Task: estimate the r2SCAN result for Nb4Mo3Re (Pmmm, #47).
Answer: lightness (L*) 78, CIE a* 2, b* -1 and C* 2

Task: estimate the HSE06 result for La2CrO2Se2 (P-1, #2).
Answer: theoretical E_g 2.1 eV

Task: estimate the r2SCAN result for Ca3AgIn3 (C2/m, #12).
Answer: N(E_F) 0.47 per eV per atom

Q: What does r2SCAN give for BaPt3In4 (P4/mmm, #123)?
A: The number of electrons in occupied 5p states per Ba atom is 6.0, the band center ε_5p − E_F of occupied Ba states is -13.36 eV, the number of electrons in occupied 5d states per Pt atom is 9.1, the band center ε_5d − E_F of occupied Pt states is -3.16 eV, the number of electrons in occupied 5s states per In atom is 1.2 and the band center ε_5s − E_F of occupied In states is -5.77 eV.